Simulation summary

r2SCAN+rVV10 gives a 3-atom Ta cluster on bare distorted cubic TaN(100) (most favorable adsorption geometry found, cluster unreacted with the surface) (remark: this method missed its lab check; rests on an intact structure that is metastable against reacting with the surface; the program warned about an electronic state; the slab's magnetism may be an artefact; a soft, vacancy-free slab, unlike the real crystal) a binding energy per atom against isolated adatoms (positive if bound) of 1.24 eV, an energy to detach one atom as an isolated adatom of 1.87 eV, an energy per atom relative to the bulk metal of 1.98 eV and a binding energy per atom against free atoms (positive if bound) of 6.33 eV.
r2SCAN+rVV10 gives a 4-atom Cu cluster on monolayer 1T-PtSe2 (lowest form found, unreacted with the surface) (remark: this method missed its lab check) a binding energy per atom against isolated adatoms (positive if bound) of 0.43 eV, an energy per atom relative to the bulk metal of 1.58 eV, a binding energy per atom against free atoms (positive if bound) of 2.56 eV and an energy to split into adsorbed clusters of 2 and 2 atoms of 1.26 eV.
r2SCAN+rVV10 predicts that 2-atom Co cluster on the Cu(111) surface (most favorable adsorption geometry found, cluster unreacted with the surface) (remark: this method missed its lab check) has a binding energy per atom against isolated adatoms (positive if bound) of 0.19 eV, an energy to detach one atom as an isolated adatom of 0.38 eV and a binding energy per atom against free atoms (positive if bound) of 3.33 eV.
RPBE gives a 2-atom Ir cluster on Pt(111) (lowest form found, unreacted with the surface) (remark: the same calculation in r2SCAN+rVV10 missed its lab check) a binding energy per atom against isolated adatoms (positive if bound) of 0.44 eV, an energy to detach one atom as an isolated adatom of 0.88 eV, an energy per atom relative to the bulk metal of 1.78 eV and a binding energy per atom against free atoms (positive if bound) of 4.75 eV.
DFT-PBEsol predicts that a 5-atom ruthenium nucleus on the graphene surface (most favorable adsorption geometry found, cluster unreacted with the surface) (remark: the same calculation in r2SCAN+rVV10 missed its lab check) has a binding energy per atom against isolated adatoms (positive if bound) of 2.16 eV, an energy to detach one atom as an isolated adatom of 3.65 eV, an energy per atom relative to the bulk metal of 3.28 eV, a binding energy per atom against free atoms (positive if bound) of 4.49 eV and an energy to split into adsorbed clusters of 3 and 2 atoms of 4.77 eV.
r2SCAN+rVV10 gives a 5-atom Rh cluster on bare β-Mo2N(001) (lowest form found, unreacted with the surface) (remark: this method missed its lab check; the slab's magnetism may be an artefact) a binding energy per atom against isolated adatoms (positive if bound) of 0.09 eV, an energy to detach one atom as an isolated adatom of 0.32 eV, an energy per atom relative to the bulk metal of 0.56 eV and a binding energy per atom against free atoms (positive if bound) of 5.23 eV.
DFT-PBEsol predicts that a 6-atom Au cluster on Si(111), with one CH3 on each top Si atom (lowest form found, unreacted with the surface) (remark: the same calculation in r2SCAN+rVV10 missed its lab check; may include a change of the surface itself) has a binding energy per atom against isolated adatoms (positive if bound) of 1.83 eV.
rev-vdW-DF2 gives a 2-atom Rh cluster on α-cristobalite SiO2(101) with 4.9 Si-H per nm² (lowest form found, including any reaction with the surface) (remark: the same calculation in r2SCAN+rVV10 missed its lab check; it reacts with the surface, and a lower structure may well be missing) a binding energy per atom against isolated adatoms (positive if bound) of 0.96 eV, an energy per atom relative to the bulk metal of 2.37 eV and a binding energy per atom against free atoms (positive if bound) of 3.74 eV.
r2SCAN+rVV10 gives a 3-atom Ru cluster on bare NiAl(110) (lowest form found, unreacted with the surface) (remark: this method missed its lab check; its magnetic state differs between methods) a binding energy per atom against isolated adatoms (positive if bound) of 0.29 eV, an energy to detach one atom as an isolated adatom of 0.58 eV, an energy per atom relative to the bulk metal of 1.84 eV and a binding energy per atom against free atoms (positive if bound) of 4.83 eV.
rev-vdW-DF2 predicts that a 3-atom Mg cluster on bare α-Al2O3(0001) (lowest form found, unreacted with the surface) (remark: the same calculation in r2SCAN+rVV10 missed its lab check) has a binding energy per atom against isolated adatoms (positive if bound) of 0.29 eV, an energy to detach one atom as an isolated adatom of 1.01 eV, an energy per atom relative to the bulk metal of -0.16 eV and a binding energy per atom against free atoms (positive if bound) of 1.53 eV.
DFT-PBEsol gives Pt3 adsorbed on clean wurtzite ZnO(10-10) (most favorable adsorption geometry found, cluster unreacted with the surface) (remark: the same calculation in r2SCAN+rVV10 missed its lab check; rests on an intact structure that is metastable against reacting with the surface; the flat form isn't level) a binding energy per atom against isolated adatoms (positive if bound) of 1.21 eV, an energy to detach one atom as an isolated adatom of 2.43 eV and an energy per atom relative to the bulk metal of 2.04 eV.
DFT-PBEsol predicts that Co_2 cluster on the clean MgO(100) surface (most favorable adsorption geometry found, cluster unreacted with the surface) (remark: the same calculation in r2SCAN+rVV10 missed its lab check) has a binding energy per atom against isolated adatoms (positive if bound) of 1.12 eV, an energy to detach one atom as an isolated adatom of 2.24 eV, an energy per atom relative to the bulk metal of 3.15 eV and a binding energy per atom against free atoms (positive if bound) of 2.67 eV.
r2SCAN+rVV10 predicts that Rh_3 on TiN(111):O, with O in all sites of the next N layer (most favorable adsorption geometry found, cluster unreacted with the surface) (remark: this method missed its lab check; rests on an intact structure that is metastable against reacting with the surface; an idealized termination) has a binding energy per atom against isolated adatoms (positive if bound) of 0.55 eV, an energy to detach one atom as an isolated adatom of 1.27 eV, an energy per atom relative to the bulk metal of 2.91 eV and a binding energy per atom against free atoms (positive if bound) of 2.88 eV.
rev-vdW-DF2 gives Ta_4 cluster on 1L-WSe2 (most favorable adsorption geometry found, cluster unreacted with the surface) (remark: the same calculation in r2SCAN+rVV10 missed its lab check; rests on an intact structure that is metastable against reacting with the surface) a binding energy per atom against isolated adatoms (positive if bound) of 3.17 eV, an energy to detach one atom as an isolated adatom of 4.90 eV and an energy to split into adsorbed clusters of 2 and 2 atoms of 6.34 eV.
rev-vdW-DF2 predicts that 3-atom W cluster on a free-standing MoS2 monolayer with 1/16 of the top-layer S atoms removed (most favorable adsorption geometry found, cluster unreacted with the surface) (remark: the same calculation in r2SCAN+rVV10 missed its lab check; each separated part has a vacancy of its own; rests on an intact structure that is metastable against reacting with the surface; the flat form isn't level) has a binding energy per atom against isolated adatoms (positive if bound) of 0.50 eV and an energy to detach one atom as an isolated adatom of 0.85 eV.
DFT-PBEsol gives an adsorbed bismuth cluster of 3 atoms on clean monoclinic HfO2(-111) (most favorable adsorption geometry found, cluster unreacted with the surface) (remark: the same calculation in r2SCAN+rVV10 missed its lab check) a binding energy per atom against isolated adatoms (positive if bound) of 1.29 eV, an energy to detach one atom as an isolated adatom of 1.85 eV and a binding energy per atom against free atoms (positive if bound) of 2.34 eV.
rev-vdW-DF2 gives Cu_3 cluster on the clean AlN(10-10) surface (most favorable adsorption geometry found, cluster unreacted with the surface) (remark: the same calculation in r2SCAN+rVV10 missed its lab check) a binding energy per atom against isolated adatoms (positive if bound) of 0.59 eV, an energy to detach one atom as an isolated adatom of 0.77 eV, an energy per atom relative to the bulk metal of 0.87 eV and a binding energy per atom against free atoms (positive if bound) of 2.73 eV.
RPBE gives a 3-atom Ag cluster on bare NiSi(010), in the setting Pnma, whose b is the shortest axis (lowest form found, including any reaction with the surface) (remark: the same calculation in r2SCAN+rVV10 missed its lab check; it reacts with the surface, and a lower structure may well be missing; the thin slab distorts; the surface is metastable, as it has a lower form) a binding energy per atom against isolated adatoms (positive if bound) of 0.01 eV, an energy per atom relative to the bulk metal of -0.17 eV and a binding energy per atom against free atoms (positive if bound) of 2.19 eV.
DFT-PBEsol predicts that an adsorbed Ru 2-mer on clean rutile-type TiO2(110) (most favorable adsorption geometry found, cluster unreacted with the surface) (remark: the same calculation in r2SCAN+rVV10 missed its lab check; depends on the slab's thickness) has a binding energy per atom against isolated adatoms (positive if bound) of 1.24 eV, an energy to detach one atom as an isolated adatom of 2.47 eV, an energy per atom relative to the bulk metal of 3.23 eV and a binding energy per atom against free atoms (positive if bound) of 4.54 eV.
r2SCAN+rVV10 predicts that a 2-atom Au cluster on monolayer h-BN (lowest form found, unreacted with the surface) (remark: this method missed its lab check) has a binding energy per atom against isolated adatoms (positive if bound) of 1.26 eV, an energy to detach one atom as an isolated adatom of 2.52 eV, an energy per atom relative to the bulk metal of 2.02 eV and a binding energy per atom against free atoms (positive if bound) of 1.80 eV.
r2SCAN+rVV10 gives a 6-atom W cluster on bare CoSi2(111), ending in a Si-Co-Si trilayer (lowest form found, unreacted with the surface) (remark: this method missed its lab check; rests on an intact structure that is metastable against reacting with the surface) a binding energy per atom against isolated adatoms (positive if bound) of -0.89 eV, an energy to detach one atom as an isolated adatom of -1.12 eV, an energy per atom relative to the bulk metal of 1.51 eV, a binding energy per atom against free atoms (positive if bound) of 6.84 eV, an energy to split into adsorbed clusters of 4 and 2 atoms of -0.05 eV and an energy to split into adsorbed clusters of 3 and 3 atoms of 0.30 eV.
r2SCAN+rVV10 gives cluster of 3 Rh atoms on Rh(111) (most favorable adsorption geometry found, cluster unreacted with the surface) (remark: this method missed its lab check; the slab's magnetism may be an artefact) a binding energy per atom against isolated adatoms (positive if bound) of 0.58 eV, an energy to detach one atom as an isolated adatom of 1.09 eV, an energy per atom relative to the bulk metal of 1.04 eV and a binding energy per atom against free atoms (positive if bound) of 4.75 eV.
rev-vdW-DF2 gives a 5-atom Cu nanocluster on the (0001) face of 4H-SiC, with one hydrogen atom bound to each outermost silicon atom (most favorable adsorption geometry found, cluster unreacted with the surface) (remark: the same calculation in r2SCAN+rVV10 missed its lab check; rests on an intact structure that is metastable against reacting with the surface; the program warned about an electronic state; a cluster changed between flat and heaped in this method; the flat form isn't level) a binding energy per atom against isolated adatoms (positive if bound) of 1.38 eV, an energy to detach one atom as an isolated adatom of 1.69 eV, an energy per atom relative to the bulk metal of 1.71 eV, a binding energy per atom against free atoms (positive if bound) of 1.88 eV and an energy to split into adsorbed clusters of 3 and 2 atoms of 1.60 eV.
RPBE gives a cluster of 5 Sb atoms on adsorbate-free tetragonal W2N(001) isostructural with β-Mo2N (most favorable adsorption geometry found, cluster unreacted with the surface) (remark: the same calculation in r2SCAN+rVV10 missed its lab check; the surface is metastable, as it has a lower form) a binding energy per atom against isolated adatoms (positive if bound) of -0.58 eV, an energy to detach one atom as an isolated adatom of -0.40 eV, a binding energy per atom against free atoms (positive if bound) of 3.61 eV and an energy to split into adsorbed clusters of 3 and 2 atoms of 1.44 eV.